Calculated properties

At the DFT (r2SCAN) level, GaSbO4 (C2/m) shows a mean distance from the Sb site to its 4 nearest neighbours of 1.950 Å.
According to DFT (r2SCAN), GaIn5Sb3As3 (Cm, monoclinic) has a mean distance from the Sb site to its 4 nearest neighbours of 2.774 Å.